r²SCAN gives the orthorhombic N₅Nb₂Ta (110) surface (Cmcm, orthorhombic) (against: water) a semilocal ionisation potential IP = E_vac − E_V of 5.88 eV and a semilocal EA of 4.73 eV.
r²SCAN gives the (110) surface of Ir2WO6 (Pna21) (against: water) a semilocal ionisation potential IP = E_vac − E_V of 5.29 eV and a semilocal EA of 4.99 eV.